Computed values

Q: What does PET-MAD-S 1.6 (machine-learned potential) give for a bromine substitutional on sulfur (next to 1 Ag and 3 Ni) in Ni₆AgS₈ (R3̄, rhombohedral) (1 in 16)?
A: The substitution energy E_sub is 0.21 eV.

Task: estimate the TM result for Cl substituting for O (site 2 of 5) in K2MgH4Cr2O10 (P-1) (1 in 20).
Answer: total spin moment per cell 1 Bohr magnetons and maximum local spin moment 0.817 Bohr magnetons

Q: What does DFT (PBEsol) give for the In₅N₂As₂Sb(010) surface (Cm, monoclinic) (6.0 Å film)?
A: The E_surf is 0.57 J/m2.

Task: estimate the HSE06 hybrid DFT result for the CoAu₅In₄(010) surface (Cm, monoclinic) (4.4 Å film) (remark: doubtful: it includes the strain energy of another functional's geometry).
Answer: E_surf 0.79 J/m2

Q: What does HSE06 hybrid DFT give for the (110) surface of Ta3Ni2 (I4/mmm) (4.5 Å film) (remark: doubtful: it includes the strain energy of another functional's geometry)?
A: The E_surf is 2.52 J/m2.

Q: What does HSE06 hybrid DFT give for Fe3Pd4Ni (I4/mmm)?
A: The calculated band gap is 0.00 eV.

Q: What does HSE06 hybrid DFT give for Sr₂SnBiO₆ (Fm3̄m, cubic)?
A: The electronic density of states near the Fermi level (within about 0.4 eV) is 0.094 states/eV per atom.

Q: What does DFT-LDA give for the (110) surface of Zr3In2Al (P4/mmm) (4.4 Å film)?
A: The electronic density of states near the Fermi level (within about 0.2 eV) is 1.954 states/eV per atom.